crystal; system; method; remark; result
interstitial H in amorphous In-Ga-Zn oxide (In:Ga:Zn = 1:1:4); 156-atom sample no. 2; HSE06 (relaxed in HSE06) + transition-state theory with r2SCAN prefactors; "a learned potential made the glass; the activation energy is too high, to judge by measurements"; "log10 diffusion coefficient (cm²/s) of the defect with charge +1 at T = 100 °C -18.0; log10 diffusion coefficient (cm²/s) of the defect with charge +1 at T = 200 °C -14.4; log10 diffusion coefficient (cm²/s) of the defect with charge +1 at T = 300 °C -12.0; log10 diffusion coefficient (cm²/s) of the defect with charge +1 at T = 400 °C -10.4"
m-ZrO2; fluorine–scandium complex (F_O–Sc_Zr), charge +1, spin 1/2, on the O site with 3 Zr at a mean 2.09 Å, about C1 symmetry, nucleus: O with 3 Zr at 2.06 to 2.15 Å, 2.72 Å from the atom with the most spin; hybrid DFT (HSE06); -; net p-electron spin within the atom's projector augmented-wave sphere 0.034 electrons
elementary step Al(N(CH3)2)(acac)_ad → Al(acac)_ad + N(CH3)2_ad on the Al/Ru-terminated (110) face of RuAl; acac: acetylacetonate; r2SCAN+rVV10//rev-vdW-DF2; "the same calculation in rev-vdW-DF2 missed its lab check; the slab's lower magnetic state isn't used"; activation energy (Ea) relative to the adsorbed reactant state 0.76 eV
amorphous-phase InGaZnO4; one Ar atom, at one cell's bottleneck, in a ring of 1 Ga, 2 In, 2 Zn and 5 O atoms, centred 1.79 Å from the nearest atom of the undisturbed glass, closest contact Ar to In 2.54 Å; r2SCAN+rVV10; "a learned potential made the glass; bonds of the glass change; one of the path's saddles is unconfirmed, so the barrier may be too low; a lower path may be missing"; "length of the jump through the saddle point 1.8 Å; greatest start-to-end displacement of an atom of the glass matrix in the activated hop 2.6 Å; diffusion barrier of that individual hop from its less stable site, with coarser settings 0.73 eV; hopping barrier for that one jump from its deeper minimum, using coarser settings 1.60 eV"
hydroxylated α-Al2O3(0001) (15.3 bridging OH nm⁻²); reaction O-H* + Al2Cl6 → O-Al2Cl5* + HCl (first ligand exchange), 1.37 nm² surface cell; RPBE//r2SCAN+rVV10; "r2SCAN+rVV10 missed its lab check on barriers; a barrierless path may exist; a higher saddle may lie on the way; other bonds change too"; reverse activation energy relative to the adsorbed products 0.66 eV
AsH3 on the bare InP(110) surface; 0.68 intact molecules per nm²; r2SCAN+rVV10; -; "shortest interfacial As-In bond, adsorbate As to substrate In 2.87 Å; maximum change in As–H bond length upon adsorption -0.014 Å"
zinc-blende-type ZnS alloyed with Mg at a cation fraction of 4.17%; cell and ions relaxed to zero stress, single Zn46Mg2S48 SQS cell; HSE06 on r2SCAN+rVV10 geometries; not checked against measurements; "E_VBM − E_VBM(wurtzite), aligned at the anions -0.02 eV; CBM offset from the wurtzite phase with alignment at the anions -0.08 eV"
MoSSe bilayer sliding from AbA BcB to AbA CaC stacking, lower layer S-Mo-Se and upper layer Se-Mo-S from the bottom; ε_biaxial = +4%, registry given bottom first, anions in caps; optB86b-vdW; not checked against measurements; "strained lattice constant a (fixed at the isolated layer's value at this strain) 3.354 Å; change in the electrostatic potential jump, upper minus lower vacuum 107.6 mV; switchable 2D sheet polarization (half the size of the change in dipole per area normal to the plane) 0.476 pC/m; 2D elastic stiffness c11 (single layer) 94.4 N/m; 2D elastic stiffness c12 (single layer) 22.3 N/m"
bare Ge(001) slab with the (2×1) reconstruction; gain peak (mostly the antisymmetric C-H stretch of CH3 bonded to Si) in the infrared difference spectrum (after less before, reacting groups only, field normal to the surface, 20 cm-1 line width) of the step SiH3CH3(g) → SiH2CH3* + H* (at the two atoms of one dimer (bare Ge and bare Ge)), 2.6 nm² supercell; r2SCAN+rVV10; "not checked against measurements; the product may have lower forms"; increase in IIR per cell, reported as one line of the same peak amplitude 3.0 km/mol
surface reaction MoO2Br2* → MoO2Br* + Br* on silicon-terminated Mo3Si(110) precovered with 3.7 N(CH3)2/nm²; 1.35 nm² surface supercell; harmonic transition-state theory on optB88-vdW//rev-vdW-DF2; "the same calculation in rev-vdW-DF2 missed its lab check on clean surfaces' barriers; the layer rearranges into a higher form than its reference, and a lower one may exist; the barrier may be too high, as the path starts above the reactants' lowest state; the search may have missed a lower arrangement of the layer; may be too fast, as any rise to the separated fragments isn't counted"; "log₁₀ of the forward rate constant kf (s⁻¹) at 200 °C 5.0; log₁₀ of the forward rate constant kf (s⁻¹) at 300 °C 6.3; log₁₀ of the forward rate constant kf (s⁻¹) at 400 °C 7.2"
diamond cubic Si; selenium–fluorine complex (Se_Si–F_i), N↑ − N↓ equivalent to 0 μB at q = +1 and 1 μB at q = 0; DD-r2SCAN; "it has rearranged away from the named sites; other motions may carry the capture; such barriers missed their lab check, and real ones can be far lower"; ΔEb for e⁻ capture (Marcus), initial charge state +1 0.13 eV
a shorted capacitor of polar (Pca21) Hf0.5Zr0.5O2 (001) between Cu(111) electrodes; 8 cation planes thick, ordered alloy, fcc Cu strained to fit the film, abrupt single-domain model, polarization counted from cubic fluorite; LDA on r2SCAN+rVV10 geometries; the same calculation in HSE06 missed its lab check; "Φn (P pointing toward the interface) 2.36 eV; hole Schottky barrier height with polarization pointing toward the interface 1.64 eV"